Computed values

| Crystal | Space group | Functional | Result |
|---|---|---|---|
| ZrRuAl | Cmcm | r2SCAN | avg. Im ε_inter for λ from 800 to 2500 nm 26 |
| Nb3Se5Cl7 | P21/m | r²SCAN+rVV10 | shortest Nb–Se bond length 2.27 Å; first-neighbor distance r(Se–Se) 2.30 Å; shortest Nb–Cl bond length 2.33 Å |
| BaCaBiBr | R-3m | r²SCAN+rVV10 | electric field gradient V_zz at Ba 0.81 ×10²¹ V/m²; η_Q(Ba) 0.00; absolute value of the nuclear quadrupole coupling constant of barium 4.60 MHz; highest ν_NQR(Ba) 2.30 MHz; electric field gradient V_zz at Ca 0.61 ×10²¹ V/m²; η_Q(Ca) 0.00 |
| Y2FeRu3 | R-3m | r2SCAN | spectral extent of optical hyperbolicity 0.00 eV; avg. Im ε_inter for λ from 800 to 2500 nm 59 |
| maximum microcline (KAlSi3O8) | - | r2SCAN | electron density-of-states effective mass 0.51 m₀; CB effective density of states at room temperature 9e+18 cm⁻³; energy separation between the two lowest conduction bands 2.49 eV; hole effective mass 8.5 m₀; valence-band density-of-states effective mass 12 m₀; valence band effective density of states N_v at room temperature 9.8e+20 cm⁻³ |
| La5PdSn2 | Pbam | r2SCAN | optical reflectivity R at 450 nm 47 %; optical reflectivity R at 550 nm 48 %; optical reflectivity R at 633 nm 51 %; optical reflectivity R at 650 nm 51 % |
| ordered Ba0.4Ca0.6AlSi | P-6m2 | r2SCAN | Drude plasma energy ħΩ_p 3.32 eV; square root of the mean-square Fermi velocity 5.18 ×10⁵ m/s; ρ·λ 24.6 ×10⁻¹⁶ Ω m²; lowest Drude plasma frequency 1.82 eV; ħω_p (max) 3.85 eV; product of bulk resistivity and mean free path (ρ_0λ) along the optimal axis 18.7 ×10⁻¹⁶ Ω m² |
| BaAu4Bi2 | I4/mmm | r²SCAN+rVV10 | optical reflectivity R at 450 nm 54 %; optical reflectivity R at 550 nm 52 %; optical reflectivity R at 633 nm 58 %; optical reflectivity R at 650 nm 59 % |